When KTl2GaF6 (Fm-3m) is calculated with r2SCAN shifted to the HSE06 gap, the static refractive index n(0) is 1.68, the optical dielectric constant is 2.82, the 589 nm refractive index is 1.70, the Abbe coefficient is 39, the direct absorption onset at α = 1 μm⁻¹ is 5.89 eV and the computed excess of the optical onset over the energy gap is 0.00 eV.